First-principles data

## Rb2ZrCl2Br4 (space group C2/m), -1% uniaxial strain along [010]
r²SCAN results
volume: 32.6 Å^3/atom